First-principles data

| formula | system | functional | remark | reaction energy (each species adsorbed separately) [eV] |
|---|---|---|---|---|
| HCOOH(a) → COOH(a) + H(a) on the Mo(110) surface with a preadsorbed fluorine density of 7.1 atoms/nm² | supercell area of 1.12 nm² | optB88-vdW//rev-vdW-DF2 | not checked against measurements; the layer rearranges into a higher form than its reference, and a lower one may exist | -0.13 |